First-principles data

Task: estimate the PBEsol result for Li4RhH4 (space group I4/m) (structure optimized with r2SCAN).
Answer: product ρλ of resistivity and mean free path (constant mean free path, along a) 23.2 ×10⁻¹⁶ Ω m², product ρλ of resistivity and mean free path (constant mean free path, along c) 15.2 ×10⁻¹⁶ Ω m² and product ρλ of resistivity and mean free path (constant mean free path, from the conductivity's mean over directions) 19.7 ×10⁻¹⁶ Ω m²

Task: estimate the transition-state theory on ωB97M-V//r2SCAN+rVV10 result for the reaction O-H* + HfCp(OMe)3 → O-Hf(C5H5)(OMe)2* + MeOH (HfCp(OMe)3 = (cyclopentadienyl)trimethoxohafnium) on β-phase Si3N4(0001) covered by 6.0 OH and 6.0 NH per nm² (1.50 nm² supercell, gas pressure 10 Pa) (remark: r2SCAN+rVV10 missed its lab check on sticking probabilities; the slab has a lower form).
Answer: Arrhenius activation energy of the reaction from the adsorbed state (250 °C) 0.27 eV, log10 of the rate constant of the reaction from the adsorbed state in s⁻¹ (250 °C) 10.5, log10 of the reverse rate constant in s⁻¹ (250 °C) 6.1 and log10 of the reaction probability per collision (250 °C) -0.1

Task: estimate the r2SCAN+rVV10//rev-vdW-DF2 result for Zn(C2H5)(acac)(ads) → Zn(C2H5)(ads) + acac(ads) on Ni(111) (acac: acetylacetonate) (remark: the same calculation in rev-vdW-DF2 missed its lab check; no saddle was found on the path).
Answer: energy of the proposed path's top above the adsorbed reactant 0.02 eV and energy of the proposed path's top relative to the gas-phase reactant -2.46 eV

Task: estimate the HSE06 result for θ-CuGa2 (space group P4/mmm) (structure optimized with r2SCAN).
Answer: mean Fermi velocity 14.4 ×10⁵ m/s

Q: What does r2SCAN give for an O atom (bonded to 4 In; 3.31 Å from the defect) at an O vacancy holding one H (charge +1; as H on metal; the missing O was bonded to 4 In; nearest metals In at 2.0 Å, In at 2.5 Å, In at 2.6 Å, In at 3.0 Å and In at 3.7 Å) in amorphous In2O3 (remark: not checked against measurements; a learned potential made the glass; without the cell's charged background, about 0.2 eV higher per unit of positive charge; with the core hole its sign may differ)?
A: The initial-state O 1s binding-energy shift (relative to its element's mean in the defect-free film) is 0.23 eV and the initial-state O 1s binding-energy shift (relative to the same atom without the defect) is -0.02 eV.

Task: estimate the r2SCAN result for a Zn atom (bonded to 5 O; 3.21 Å from the defect) at an O vacancy holding two H (charge 0; as two H on metals; the missing O was bonded to 1 In and 3 Zn; nearest metals Zn at 1.9 Å, Zn at 2.1 Å, Zn at 2.2 Å, In at 2.3 Å and Zn at 3.0 Å) in amorphous In-Zn-O with In:Zn = 1:3 (remark: such values missed their lab check; a learned potential made the glass).
Answer: quadrupole coupling C_Q of ⁶⁷Zn 21.0 MHz and field-gradient asymmetry η 0.56

Q: What does scalar-relativistic CCSD(T) give for the isolated neutral Ga–Nb diatomic system (lowest-lying state found, measured from the free-atom dissociation limit) (remark: not checked against measurements)?
A: The interaction energy (2.2 Å apart) is -1.233 eV and the interaction energy (2.4 Å apart) is -1.851 eV.

Task: estimate the r2SCAN ΔSCF result for an O atom (bonded to 1 Hf at 2.11 Å and 3 W at 2.12 to 2.18 Å; 2.8 Å from the defect's centre; 1.2 Å outside the electrode's outer plane) at a W vacancy (in the electrode's outer plane) in a stack of m-HfO2(010) between two W(110) contacts (5.6 extra O/nm²) (remark: atoms' shifts narrowly missed their lab check; one small model of the interface; the oxide's binding energies are probably too high).
Answer: core-level O 1s binding energy (from the Fermi level, calibrated to one measured line) 531.84 eV

Q: What does r2SCAN+rVV10 give for ZrCl4 on am-HfO2 with a surface OH concentration of 6.7×10¹⁴ cm⁻² (coverage 0.84 × 10¹⁴ cm⁻², molecular state) (remark: one small patch, and a learned potential made the glass; a bond of the surface opens)?
A: The net Bader charge on the adsorbate is -0.19 e and the vacuum level shift on adsorption is 1.19 eV.

Task: estimate the ωB97M-V/C-PCM//B3LYP-D4 result for the aqueous cleavage of the Si-O bond of SiF3-OGe(OH)3 (a cluster model of SiGe's oxide) by water (helped by H3PO4) (microsolvated by 3 extra waters, 1 mol/L etchant, associative route) (remark: this method missed its lab check).
Answer: Gibbs energy of the third intermediate relative to the separated reactants (adduct, 25 °C) 37.3 kJ/mol, Gibbs energy of the fourth transition state relative to the separated reactants (H transfer, 25 °C) 45.0 kJ/mol, Gibbs energy of the fourth intermediate relative to the separated reactants (adduct, 25 °C) 37.3 kJ/mol, Gibbs energy of the fifth intermediate relative to the separated reactants (adduct, 25 °C) 49.6 kJ/mol and Gibbs energy of the product complex relative to the separated reactants (25 °C) 46.2 kJ/mol

Task: estimate the LAK with a full core hole on r2SCAN geometries result for an O atom (neighbours Ga at 1.84 Å (which has 4 O), Ga at 1.84 Å (4 O), In at 2.18 Å (5 O)) in InGaZnO4 in a low-density amorphous state at 4.75 g/cm³ (quenched sample no. 2, free of defects, convolved with a 1 eV broadening function, energies calibrated on the observed peak of ZnO) (remark: such values missed their lab check; a learned potential made the glass).
Answer: onset of the O K-edge absorption (where the cross-section reaches 0.25 Mb) 532.16 eV, centroid of the O K-edge absorption (over 528 to 548 eV) 538.77 eV and peak energy of the O K-edge absorption (the only peak) 535.8 eV

Task: estimate the rev-vdW-DF2 result for the step CoCl* + H* ⟶ HCl* + Co* on the mixed Co/Si-terminated CoSi(100) slab (remark: this method puts whole depositions too far uphill).
Answer: reaction energy (each species adsorbed separately) 1.71 eV